Computed values

rev-vdW-DF2 predicts that TaSCl2 in C2/m has a magnetization M of 0.0 μ_B/atom.
r2SCAN+rVV10 gives orthorhombic PbHgTe2 in No. 62 a modulus of elasticity in shear of 12 GPa and an E-modulus of 32 GPa.
r2SCAN+rVV10 predicts that hexagonal TlScZr2S6 in No. 193 has a ρ_calc of 3.82 g/cm3, an energy above the convex hull of competing phases of 15 meV/atom and an E_coh of 5.41 eV atom⁻¹.
r2SCAN predicts that monoclinic ZrS3 in No. 11 has a high-frequency dielectric constant ε_∞ (r2SCAN) of 6.61.
HSE06 gives tetragonal Na3SbS4 in P-421c a calculated smallest direct gap of 3.17 eV, a ρ_calc of 2.80 g/cm3 and an energy above the convex hull of competing phases of -10 meV/atom.
PBE gives A15 Nb3Pt a ΔE_f of -0.4 eV atom⁻¹.
r2SCAN predicts that rhombohedral RbTl(SO4)2 in No. 155 has a calculated electronic band gap of 2.7 eV.
r2SCAN gives NiRu2Be3 in P63/mmc a ΔE_f of -0.3 eV atom⁻¹.
r2SCAN predicts that palladosilicide (Pd2Si) has a ΔE_f of -0.7 eV atom⁻¹. In the lab, it shows a formation enthalpy of -240.2 kJ/mol.
r2SCAN predicts that tetragonal Co2NiBe5 in No. 123 has a ΔE_f of -0.2 eV atom⁻¹.
r2SCAN gives tetragonal NaAgGa2Te4 in No. 82 a ΔE_f of -0.5 eV atom⁻¹.
r2SCAN predicts that cubic Ni3ZnB in No. 221 has a ΔE_f of -0.1 eV atom⁻¹.
r2SCAN+rVV10 gives rhombohedral RbMn4As3 in No. 160 a ΔE_f of -0.5 eV atom⁻¹.
r2SCAN0 gives tetragonal Cs3Ca2Br4Cl3 in No. 139 a calculated electronic band gap of 6.9 eV.
an optimally tuned hybrid (PBE-based) gives rhombohedral LiLa2TaO6 in No. 148 a tuned SR EXX fraction of 24.0 % and a spread Ω of the Wannier function used in the optimal tuning of 1.47 Å².
r2SCAN linear response predicts that monoclinic CaCrSiO5 in No. 15 (transition: Curie) has a Curie-Weiss temperature from linear response of 657 K.
r2SCAN+rVV10 predicts that hexagonal B4Se3S3 in No. 176 has a cell volume per atom of 23 A^3/atom.
PBE predicts that YScCu4Si4 in P4/mmm has a magnetization M of 0.0 μ_B/atom.
r2SCAN predicts that orthorhombic Zr2Co2BeSi in No. 26 has a bulk modulus K of 156 GPa.
r2SCAN predicts that cubic TmPdH3 in No. 221 has a ΔE_f of -0.5 eV atom⁻¹.
r2SCAN+D4 predicts that monoclinic As2O3 in No. 13 has a magnetization M of 0.0 μ_B/atom.
HSEsol gives hexagonal CaCuP in No. 194 a ΔE_f of -1.0 eV atom⁻¹.
rev-vdW-DF2 predicts that tetragonal LiPO2F2 in No. 113 has a calculated electronic band gap of 5.8 eV.
RPBE predicts that La2Be2TiO7 in P-421m (compare: mixture) has a V_0 (RPBE) of 12.97 A^3/atom and a ΔE_f (RPBE) of -3.001 eV atom⁻¹.
r2SCAN predicts that Y2NiSi2 in Cmcm has a magnetization M of 0.0 μ_B/atom.
PBE gives rhombohedral Li6TeO6 in No. 148 a calculated smallest direct gap of 2.85 eV.
PBE gives tetragonal inverse Heusler Mn2PtGa a cell volume per atom of 14 A^3/atom.
r2SCAN predicts that orthorhombic LiAlSe2 in No. 65 has a magnetization M of 0.0 μ_B/atom.
r2SCAN+rVV10 gives Cs2LiAuS2 in Cccm a magnetization M of 0.0 μ_B/atom.
HSE06 gives orthorhombic La2NCl3 in No. 72 a calculated smallest direct gap of 4.47 eV.
r2SCAN predicts that CuMoO4-III in P-1 has a calculated smallest direct gap of 1.24 eV.
HSE06 predicts that monoclinic BiBO2F2 in No. 4 has a magnetization M of 0.0 μ_B/atom.